Computed values

ordered Mg0.8Zn0.2O [No. 71], (001) facet, 14.9 Å film | MACE-MPA-0 (machine-learned potential) | surface energy: 1.98 J/m2
baddeleyite-type HfO2, (010) facet, 7.7 Å film | SevenNet-l3i5+D3(BJ) (machine-learned potential) (remark: doubtful: the cell's symmetry or starting geometry may have kept it from a lower structure) | surface energy: 2.63 J/m2
Mo2W [No. 69], (001) facet, 6.7 Å film | PET-OMAD-S (machine-learned potential) | surface energy: 3.07 J/m2
AsCuSiZr [No. 129], (100) facet, 7.3 Å film | RPBE (remark: doubtful: it includes the strain energy of another functional's geometry) | surface energy: 1.39 J/m2
φ-AgIn2 [No. 140], (101) facet, 11.1 Å film | PBE | surface energy: 0.45 J/m2
AlIn2P2Sb [No. 44], (010) facet, 10.7 Å film | CHGNet 0.3.0 (machine-learned potential) | surface energy: 0.23 J/m2
marcasite-type RuSb2, (100) facet, 15.0 Å film | PET-OMAD-S (machine-learned potential) | surface energy: 1.75 J/m2
orthorhombic GeNi [No. 62], (100) facet, 8.1 Å film | PBE | surface energy: 1.70 J/m2
ReRu [No. 164], (10-10) facet, 7.1 Å film | PBE | surface energy: 2.92 J/m2
BNiPd [No. 31], (100) facet, 4.6 Å film | SevenNet-0 (machine-learned potential) | surface energy: 1.94 J/m2
CuGaSSe [No. 9], (010) facet, 3.8 Å film | PBEsol | surface energy: 0.39 J/m2
AuSbTe2 [No. 160], (11-20) facet, 8.3 Å film | SCAN (remark: doubtful: it includes the strain energy of another functional's geometry) | surface energy: 0.45 J/m2
B1 AlAs, (001) facet, 10.5 Å film | PET-MAD-S 1.6 (machine-learned potential) | surface energy: 0.45 J/m2
Al3Ni [No. 12], (010) facet, 4.2 Å film | r2SCAN (remark: doubtful: it includes the strain energy of another functional's geometry) | surface energy: 1.39 J/m2
HgS [No. 186], (10-10) facet, 3.6 Å film | CHGNet 0.3.0+D3(BJ) (machine-learned potential) | surface energy: 0.26 J/m2
SrMgScCd [P4mm], (110) surface, 7.8 Å film | SevenNet-l3i5 (machine-learned potential) | surface energy: 0.40 J/m2